First-principles data

Within r²SCAN+rVV10, the band of the antisymmetric N-H stretch of weakly hydrogen-bonded NH2 bonded to Si (mixed with the symmetric N-H stretch of hydrogen-bonded NH2 bonded to Si; one mode per cell) on amorphous Si3N4 with 4.3 NH2 and 4.3 NH per nm² (1.2 nm² cell) (remark: such values missed their lab check in r2SCAN+rVV10; one small patch, and a learned potential made the glass) is found to have a harmonic wavenumber of 3519 cm^-1 and a harmonic frequency ω of the deuterated analog (D for H) of 2589 cm^-1.